Computed values

Q: What does AM05 give for a (101)-oriented AgLuTe2 surface [#113] (thickness t = 7.7 Å)?
A: The ionization potential is 5.2 eV.

Q: What does PBEsol give for a neutral Y vacancy (site 1 of 2) in YScN2 [Pmmm] (24-atom cell) (remark: doubtful: the moment doesn't fit the electron count, so bands are partly filled on this k-mesh)?
A: The theoretical maximum gap around the Fermi energy is 0.572 eV and the theoretical HOMO-LUMO gap is 0.000 eV.

Q: What does PBEsol+DMFT give for a Na_Ca center in V2CaO5 [#11] (1/4 substitution)?
A: The largest local d moment surviving at long times in the paramagnet is 0.998 Bohr magnetons and the largest instantaneous d-electron local moment is 1.588 Bohr magnetons.

Q: What does r²SCAN give for a (010)-oriented Sn2AuPdLa surface [#11] (thickness t = 6.9 Å)?
A: The work function is 4.1 eV.

Q: What does HSE06 give for a Se_Br center in ScRb3Br6 [#148] (1/18 substitution)?
A: The theoretical HOMO-LUMO gap is 1.934 eV, the total spin magnetic moment of the cell is 1 Bohr magnetons and the maximum local spin moment is 0.506 Bohr magnetons.

Q: What does PBEsol give for a neutral S vacancy (site 4 of 5) in KCr3S5 [C2/m] (36-atom cell, from the pure elements) (remark: not the ground state)?
A: The E_f is 2.9 eV.

Task: estimate the SCAN result for TiInAg2CuSe4 [#111] (remark: doubtful).
Answer: directionally averaged hole effective mass (harmonic mean) 1.510 m_e

Task: estimate the PBEsol result for AlRhIrMg [#216].
Answer: volume per atom 14 Å3/atom

Task: estimate the PBEsol result for a (001)-oriented Pt3RhNb surface [#63] (thickness t = 5.8 Å).
Answer: work function 5.0 eV

Q: What does HSE06 give for a Cu_Sc^{0} center (9-fold site) in Cu2Sc2Si3 [#11] (28-atom host supercell)?
A: The electronic density of states near the Fermi level (within about 0.4 eV) is 0.188 states/eV per atom.

Q: What does r²SCAN give for Au10VNb [#12] (remark: not the ground state)?
A: The electronic density of states near the Fermi level (within about 0.4 eV) is 0.538 states/eV per atom, the spin polarisation of the electronic states near the Fermi level is 3.59 % and the maximum local spin moment is 2.639 Bohr magnetons.

Task: estimate the PBEsol result for a v_Sb^{0} center (6-fold site) in MnSb4Se7 [#12] (36-atom host supercell) (remark: not the ground state; doubtful: the moment doesn't fit the electron count, so bands are partly filled on this k-mesh).
Answer: total spin magnetic moment of the cell 12.28 Bohr magnetons and maximum local spin moment 3.786 Bohr magnetons